Computed values

crystal, functional, remark, thermochemical threshold energy at 0 K [eV]
the gas-phase dissociative ionization e⁻ + ZrCl2(OEt) → ZrCl(OEt) + Cl⁺ + 2 e⁻, ωB97M-V//ωB97X-D3(BJ), not checked against measurements; a ground state's spin is unsure, 18.41